Simulation summary

r2SCAN+rVV10 gives Sc2NiInO6 (R3) (remark: doubtful: it includes the strain energy of another functional's geometry) a formation enthalpy of -2.63 eV per atom.

DFT (PBEsol) predicts that trigonal Ga<sub>3</sub>PAsSb (P3m1, #156) (uniaxially strained by -2% along [0001]) has an E(ε) − E(0) of 3.828 meV/atom and an applied uniaxial stress (σ > 0 for tension) of -2.475 GPa.

HSE06+D3(BJ) predicts that C34H42N6NiS4 (P-1) (at 2 GPa) has a calculated energy band gap of 1.21 eV.

hybrid DFT (HSE06) gives orthorhombic TiPd martensite (uniaxially strained by +0.5% along [001]) an electronic DOS in a window of about ±0.2 eV centered on the Fermi energy of 0.773 states/eV per atom, an avg. Fermi velocity v<sub>F</sub> of 3.887 10⁵ m/s, an E(ε) − E(0) of 0.186 meV/atom and an applied uniaxial stress (σ > 0 for tension) of 0.934 GPa.

TASK gives monoclinic B<sub>6</sub>As<sub>5</sub>Sb (Pm, #6) a hole effective mass m<sub>h</sub>* harmonically averaged over directions of 0.201 m₀.

EAM (force field) predicts that Fe3Co2Pt6Ni (Amm2) (at 4.5 GPa) has a cell volume per atom of 12.5 Å³/atom.

GW (G0W0@HSE06) gives monoclinic NaNCO (Pm, #6) a calculated E<sub>g</sub>^dir of 8.540 eV and a median optical transition energy E<sub>med</sub> of 11.26 eV.

DFT (PBEsol) predicts that monoclinic Ni<sub>2</sub>Cu (P2/m, #10) has an electronic DOS in a window of about ±0.2 eV centered on the Fermi energy of 1.266 states/eV per atom, a spin polarisation near the Fermi level of -58.27 % and a largest single-site spin moment (m<sub>max</sub>) of 0.486 Bohr magnetons.